* ordered Cd0.5Hg0.5Se (space group P-4m2, #115): LDA K_0 58 GPa